DFT results

With MACE-MPA-0 (machine-learned potential), we obtain for Ti3NbCo8 (R3m) (-3% biaxial strain in the (11-20) plane) a volume of 12.2 Å³/atom. With DFT-PBEsol, we obtain for BaPbSn2O6 (Cm) (remark: doubtful: it relaxed to a cell whose proportions differ from the given one's by over 8%) a formation energy of -1.87 eV/atom. With DFT-PBE, we obtain for PdPtAsI (P3m1) (remark: doubtful) a mean Fermi velocity of 3.368 10⁵ m/s. With DFT-PBEsol, we obtain for BaFeHfO4 (I4mm) a net magnetic moment of 0.35 μB/atom. With DFT-PBEsol, we obtain for InGaAlP3 (P3m1) (on the lattice of InGaAlAs3) a computed band gap of 0.59 eV. With DFT-PBEsol, we obtain for ScInO2Se (P2/m) a volume of 16.7 Å³/atom. With r²SCAN+D3(BJ), we obtain for ZrSnSSe3 (P3m1) (-1.2% biaxial strain in the (0001) plane) a lattice constant a of 3.730 Å, a lattice constant c of 12.34 Å, a density of 5.348 g/cm³, a mean distance to the nearest neighbour of 2.645 Å, a shortest distance from Se to its first shell of neighbours of 2.685 Å and a longest distance from Se to its first shell of neighbours of 2.693 Å. With B3LYP, we obtain for titanium orthosilicate (Cmmm) a computed smallest direct gap of 2.994 eV. With MS2, we obtain for PdNi3Ge2Si2 (Pm) a density of states within about 0.2 eV of the Fermi level of 0.265 states/eV per atom. With MACE-MPA-0 (machine-learned potential), we obtain for MnVC2 (P-6m2) (-2% uniaxial strain along [0001]) a volume of 8.6 Å³/atom. With LDA+SOC, we obtain for Al4P3As (P-4m2) (+0.75% biaxial strain in the (001) plane) a hole mass (harmonic mean over directions) of 0.301 m_e. With DFT (LDA), we obtain for ScAl2B5P8 (Cm) a hole mass (harmonic mean over directions) of 0.339 m_e. With SevenNet-0+D3(BJ) (machine-learned potential), we obtain for Rb2BaMgP2O8 (P-3m1) an elastic constant C44 of 25.14 GPa, a Poisson's ratio (Hill average) of 0.297, a longitudinal speed of sound in a polycrystal of 5.241 km/s, a transverse speed of sound in a polycrystal of 2.815 km/s and an elastic Debye temperature of 387.8 K. With DFT-PBE, we obtain for ZrOHCl (Pmm2) (-0.8% biaxial strain in the (001) plane) a lattice constant a of 3.065 Å, a lattice constant b of 3.299 Å, a lattice constant c of 5.601 Å, a density of 4.213 g/cm³, a mean distance to the nearest neighbour of 1.696 Å and a strain normal to the (001) plane of 0.435 %. Calculations on HfZrSnSe6 (P3m1) with PBE+D3(BJ) (remark: doubtful: the gap is so narrow that the bands may be inverted) yield a mean electron effective mass of 0.40 m_e. Calculations on Al5P3As2 (R3m) with DFT-r2SCAN (remark: doubtful: it includes the strain energy of another functional's geometry) yield a formation energy of -0.69 eV/atom. Calculations on Cr6RuCoN2 (P4/mmm) with SevenNet-l3i5 (machine-learned potential) yield a shear modulus (Hill average) of 57.90 GPa, a Young's modulus (Hill average) of 162.5 GPa, an elastic constant C11 of 452.9 GPa, an elastic constant C12 of 179.8 GPa, an elastic constant C13 of 189.2 GPa and an elastic constant C33 of 511.8 GPa. Calculations on cadmium monosulfide (P63mc) with DFT-PBEsol yield a formation energy of -0.68 eV/atom. Measurements on CdS (greenockite, P63mc) find a formation enthalpy of -161.9 kJ/mol (298.15 K). Calculations on TiWO5 (I4mm) (at 3 GPa) with DFT-PBE yield a computed band gap of 0.80 eV. Calculations on TaNb4P5 (C2/m) with DFT-PBEsol yield a density of 7.389 g/cm³, a mean distance to the nearest neighbour of 2.462 Å, a lattice constant a of 11.90 Å, a lattice constant b of 3.499 Å, a lattice constant c of 8.639 Å and a β of the conventional cell of 117.9 °. With PET-OMat-S (machine-learned potential), we obtain for TlGa2Sb3 (I-4m2) a volume of 32.9 Å³/atom. Calculations on PdCoOSe (R3m) (on the lattice of PdCoOTe) with DFT-PBEsol yield a net magnetic moment of 0.57 μB/atom. With PBE+U, we obtain for honeycomb layered Na3BiNi2O6 a volume of 11.8 Å³/atom. With DFT-r2SCAN, we obtain for NaCl-type gallium mononitride a lattice constant a of 4.225 Å, a density of 7.376 g/cm³ and a mean distance to the nearest neighbour of 2.112 Å. Experimentally, GaN (P63mc) has a density of 6.15 g/cm³ (298 K).